At the CCSD(T)//ωB97X-D3(BJ) level, the gas-phase dissociative electron attachment e⁻ + MoMeCl2 → MoCl2⁻ + CH3 (remark: not checked against measurements) shows a 0 K thermochemical limit for the reaction of 0.01 eV.